## benzotriazole adsorbed on amorphous HfO2 with 6.7 OH per nm², not dissociated, surface concentration 0.84E14 cm-2
r2SCAN+rVV10 results
remark: one small patch, and a learned potential made the glass
net Bader charge on the adsorbate: 0.01 e
vacuum level shift on adsorption: -0.65 eV

## CH3CNHCH2 adsorbate on Ru(0001)
rev-vdW-DF2 results
net Bader charge on the adsorbate: -0.39 e
work function change on adsorption (one adsorbate per 1.02 nm²): -1.08 eV
highest harmonic wavenumber of the adsorbate: 3295 cm-1

## OsO4 adsorbed on the hydroxylated (0001) surface of α-Al2O3, with 15.3 bridging OH groups per nm², not dissociated, surface concentration 0.73E14 cm-2
r2SCAN+rVV10 results
net Bader charge on the adsorbate: -0.08 e
vacuum level shift on adsorption: 0.28 eV

## Al(C2H5)Cp adsorbed on Al-terminated Al3Ti(110)
rev-vdW-DF2 results
net Bader charge on the adsorbate: -0.45 e
work function change on adsorption (one adsorbate per 1.4 nm²): -0.30 eV
highest harmonic wavenumber of the adsorbate: 3134 cm-1

## HexSH adsorbed on hydroxylated anatase TiO2(001), with 4.7 terminal OH per nm², not dissociated, surface concentration 0.78E14 cm-2
r2SCAN+rVV10 results
remark: the real surface's reconstruction is left out
net Bader charge on the adsorbate: 0.13 e
vacuum level shift on adsorption: -0.57 eV

## aniline adsorbed on Si(100)-(2×1), with one H on each dimer atom, not dissociated, surface concentration 0.85E14 cm-2
r2SCAN+rVV10 results
net Bader charge on the adsorbate: 0.01 e
vacuum level shift on adsorption: -0.19 eV

## CHCCCCH adsorbate on Mo(110)
rev-vdW-DF2 results
net Bader charge on the adsorbate: -2.49 e
work function change on adsorption (one adsorbate per 1.12 nm²): -0.28 eV
highest harmonic wavenumber of the adsorbate: 2973 cm-1

## SiMe4 adsorbed on dried amorphous SiO2, with strained, exposed Si and 1.4 free OH per nm², not dissociated, surface concentration 0.69E14 cm-2
r2SCAN+rVV10 results
remark: one small patch, and a learned potential made the glass; the surface is metastable, as it has a lower form
net Bader charge on the adsorbate: 0.01 e
vacuum level shift on adsorption: -0.01 eV